* Al$_5$Ga$_5$CdO$_{16}$ (Cm), neutral vacancy on the O sublattice ($\mathrm{V_{O}}$) (site 8 of 12), 27-atom cell, μ$_i$ = μ$_i$(pure element): DFT (r2SCAN) formation energy 5.47 eV